DFT results

crystal  system  method  thermopower at 900 K for a doping level of 1e+18 cm⁻³ [μV K⁻¹]  thermopower at 900 K for a doping level of 1e+19 cm⁻³ [μV K⁻¹]  thermopower at 900 K for a doping level of 1e+20 cm⁻³ [μV K⁻¹]
spinel ZnIn₂O₄  CB electrons  r2SCAN + spin-orbit coupling  -443  -250  -93